Simulation summary

Q: What does harmonic transition-state theory on RPBE//rev-vdW-DF2 give for the loss of one H atom from adsorbed BH3 to the Ru(0001) surface, leaving BH2* and H*?
A: The log10 of the rate constant of the forward reaction in s⁻¹ at 200 °C is 10.7, the log10 of the rate constant of the forward reaction in s⁻¹ at 300 °C is 11.2, the log10 of the rate constant of the forward reaction in s⁻¹ at 400 °C is 11.6, the log10 of the reverse rate coefficient in s⁻¹ per surface site at 300 °C, for unit coverages of the reacting species is 11.6 and the log10 of the reactive sticking probability at 300 °C is 0.0.